Calculated properties

Task: estimate the RPBE result for Ru (Fm-3m, No. 225) (uniaxial strain ⊥ (111), zero transverse strain) (remark: past the first instability in r2SCAN).
Answer: true stress at 6% tensile strain 28.0 GPa, true stress at 9% tensile strain 36.8 GPa, true stress at 12% tensile strain 42.7 GPa, true stress at 15% tensile strain 46.2 GPa, true stress at 18% tensile strain 47.7 GPa and true stress at 21% tensile strain 47.6 GPa

Q: What does harmonic transition-state theory on r2SCAN+rVV10//rev-vdW-DF2 give for *MoO2I2 → *MoOI2 + *O on CH3*-precovered Mo(110), 7.1 CH3* nm⁻² (A = 1.12 nm²) (remark: the same calculation in rev-vdW-DF2 missed its lab check on clean surfaces' barriers; the saddle has no imaginary mode on a rigid slab; may be too fast, as any rise to the separated fragments isn't counted)?
A: The log10 kf(200 °C) in s⁻¹ is 5.9, the log10 kf(300 °C) in s⁻¹ is 7.1, the log10 kf(400 °C) in s⁻¹ is 8.0 and the log10 of the reactive sticking probability at 300 °C, assuming no blocking by the layer is 0.0.

Task: estimate the DFT-r2SCAN result for the (Al_{Si}–V_{N}) defect complex in beta-Si3N4 (P63/m, No. 176) (charge -1, Cs symmetry, local vibrational mode: the 2nd highest of 2, mostly of atoms other than the defect's Al, in a phonon gap).
Answer: fraction of the mode's kinetic energy on a nearby Si atom (3rd largest contribution among 3 such atoms) 0.02

Task: estimate the DFT-r2SCAN result for P at the Rh/SiO2 coincidence phase boundary, (111) plane of Rh against the O-terminated (0001) plane of α-quartz SiO2 (interfacial solute density of one atom per 0.81 nm², 13:4 surface cells in coincidence at 13.9°, SiO2 side strained by -1.5% and -1.5%) (remark: not checked against measurements; an idealized interface, with no sites tried inside the SiO2; a lower, rearranged form isn't counted; may depend strongly on the coverage).
Answer: energy change on moving the solute from a substitutional site in bulk Rh to the most stable segregation site -1.74 eV

Q: What does dielectric-dependent range-separated hybrid r2SCAN give for As substitutional at the Se site of freestanding single-layer GaSe (remark: such values missed their lab check)?
A: The ε(1+/0) − Ev is 0.43 eV, the Ec − ε(1+/0) is 3.30 eV, the (+1/0) charge transition level relative to the vacuum level is -6.36 eV, the ε(0/1-) − Ev is 1.59 eV, the Ec − ε(0/1-) is 2.14 eV and the (0/-1) charge transition level relative to the vacuum level is -5.20 eV.

Task: estimate the ωB97M(2) with measured sublimation enthalpies result for the reaction Rh(EtCp)(cod)(g) + 30 HCOOH(g) → Rh(s) + 45 CO(g) + 51/2 H2(g) + 15 H2O(g) (cod: 1,5-cyclooctadiene) (remark: the same calculation in ωB97M-V missed its lab check).
Answer: ΔH(298 K) of reaction 28.20 eV

Q: What does r2SCAN+rVV10 give for the band of the O-H stretch of hydrogen-bonded OH bonded to Si (one mode per cell) at the reacting site after the step O-MoOCl3* + H2O → O-MoOCl2(OH)* + HCl (earlier: MoOCl4 binds at O-H and loses Cl as HCl) on α-cristobalite SiO2(101) with 4.9 single silanols per nm² (1.6 nm² cell) (remark: such values missed their lab check in r2SCAN+rVV10; the product may have lower forms; rough for a hydrogen-bonded group)?
A: The fundamental frequency in the Morse oscillator model is 3270 1/cm.

Q: What does PBEsol on HSE06 geometries give for interstitial H (charge +1; 2.3 Å into the amorphous SiO2 from the interface; nearest its centre are H at 0.0 Å, O at 1.0 Å and O at 2.0 Å) in a stack of a-Al2O3-coated a-SiO2 (remark: atoms' shifts narrowly missed their lab check; one small model of the interface; includes a wider rearrangement of the stack)?
A: The initial-state O 1s binding energy shift due to the defect, for a single atom 1.0 Å from the defect centre is 0.48 eV, the initial-state O 1s binding energy shift due to the defect, for a single atom 2.0 Å from the defect centre is 0.78 eV, the initial-state Si 2p binding energy shift due to the defect, for a single atom 2.2 Å from the defect centre is 0.45 eV, the initial-state O 1s binding energy shift due to the defect, for a single atom 2.3 Å from the defect centre is 0.50 eV, the initial-state Si 2p binding energy shift due to the defect, for a single atom 2.6 Å from the defect centre is 0.57 eV and the initial-state Si 2p binding energy shift due to the defect, for a single atom 2.8 Å from the defect centre is 0.45 eV.

Q: What does optB88-vdW//rev-vdW-DF2 give for the reaction Ni(CH2CHCH2)(Cp)* → Ni(CH2CHCH)(Cp)* + H* on Ni/Si-terminated NiSi(111) precovered with 3.5 CH3 per nm² (1.16 nm² cell) (remark: the same calculation in rev-vdW-DF2 missed its lab check on clean surfaces' barriers; the layer rearranges into a higher form than its reference, and a lower one may exist; DFT didn't follow the whole path; it binds differently on the clean surface)?
A: The coverage-induced shift of the transition-state energy from its clean-surface value, both relative to the gas phase is 0.25 eV.

Q: What does DFT-r2SCAN give for Ni at the coherent interface of Rh(111) with Ru(0001) (most stable site, one solute atom per 0.75 nm², matched at 1:1 surface cells, rotated by 0°, Ru strained by -0.6% and -0.6%) (remark: an idealized interface, with no sites tried inside the Ru)?
A: The shortest Ni-Rh distance from the solute is 2.67 Å, the Ni solute charge from Bader analysis is 0.24 e, the Hirshfeld-projected local moment on the Ni impurity atom is 0.78 μB and the Voronoi cell volume of the Ni solute is 13.5 Å³.

Q: What does DFT-r2SCAN give for the (Li_{Zn}–V_{Se}) defect complex in cubic ZnSe (charge -1, C3v symmetry, atom: the defect's Li, with 3 Se as neighbours) (remark: the structure may be metastable in r2SCAN)?
A: The highest local vibrational mode (LVM) frequency with only this atom allowed to move is 366 1/cm, the Einstein wavenumber along the intermediate principal axis (all other atoms fixed) is 366 1/cm and the Einstein-oscillator wavenumber ν̃_E for one atom vibrating along its axis of smallest force constant in an otherwise rigid lattice is 207 1/cm.

Q: What does r2SCAN-D4//ωB97X-D3(BJ) give for gaseous LaEt3 (name: triethyllanthanum) (remark: not checked against measurements)?
A: The vertical ionization energy is 6.94 eV, the IE_ad is 6.40 eV, the adiabatic electron affinity (AEA) is 0.19 eV and the vertical photodetachment energy of the anion is 0.59 eV.